compound & symmetry & system & theory & remark & result \\
\hline
Si₄O₅N₂ (amorphous) & - & reaction Si-N + HBr → Si-Br + H-N of one molecule with one Si-N bond, product, representative 1.73 Å bond, attacked Si with 3 O + 1 N neighbours, leaving N with 3 Si neighbours at 111° and 117° to the bond & r2SCAN+rVV10 & a learned potential made the glass; the attacked bond doesn't fully break & Bader charge on the attacked Si atom 3.10 e; AIM charge on the departing nitrogen atom -1.98 e; QTAIM charge of the molecule's Br atom -0.64 e; transferred-H Bader charge 0.44 e \\
TaN & #189 & tin replacing tantalum, most favorable crystallographically distinct site, rich conditions limited only by the pure elements or spontaneous vacancies, no other intermetallics or compounds included & optB86b-vdW on r2SCAN geometries & not checked against measurements; may not be converged with the cell's size & solution energy of Sn under Ta-rich conditions, relative to bulk Sn 3.96 eV; solution energy of Sn under N-rich conditions, relative to bulk Sn 1.28 eV \\
gaseous Cu(HCOO)(dmap) & - & dmap: 1-dimethylamino-2-propoxide & ωB97X-D3(BJ) & - & dipole moment 5.61 D \\
gas-phase dissociation ZrPh(OMe)3 → ZrPh(OMe)2 + OCH3 & - & - & r2SCAN-D4//ωB97X-D3(BJ) & not checked against measurements & 0 K bond dissociation energy 4.83 eV \\